With r2SCAN, we obtain for the (100) surface of TaMo (C2/m) (7.9 Å film) (remark: doubtful) an average DOS within approximately ±0.2 eV of the Fermi level of 0.678 states/eV per atom.
Calculations on a molybdenum-for-zirconium substitution (MoZr) (5-fold site) in Zr4N3 (P-1, #2) (1 in 16) with optPBE-vdW (remark: doubtful: it includes the strain energy of another functional's geometry) yield a substitution energy E_sub of 2.92 eV.
Calculations on a CsRbTe3(110) slab (Cmc21, #36) (6.8 Å film) with LDA yield an electron affinity (EA) of 2.98 eV.
With PET-OMat-S (machine-learned potential), we obtain for Zr2CoGa (P21/m) (remark: doubtful: it relaxed to a cell whose proportions differ from the given one's by over 8%) a cell volume per atom of 18.0 Å^3/atom.
Calculations on ordered CuGa0.75Al0.25O2 (P2/m, #10) with LMBJ yield a calculated largest energy gap near the Fermi level of 1.581 eV and a calculated HOMO-LUMO energy gap ΔEHL of 1.581 eV.
Calculations on a neutral Hf vacancy (11-fold site) in Hf5Sb3 (Fmmm) (32-atom cell) with v2-sregTM yield an average DOS within approximately ±0.4 eV of the Fermi level of 0.552 states/eV per atom.
Calculations on InGa5PAs5 (Pm, #6) with r2SCAN yield a calculated largest energy gap near the Fermi level of 0.888 eV and a calculated HOMO-LUMO energy gap ΔEHL of 0.888 eV.
With HISS+SOC, we obtain for the (110) surface of Ba2SrCa (P4mm) (13.5 Å film) an average DOS within approximately ±0.2 eV of the Fermi level of 1.136 states/eV per atom.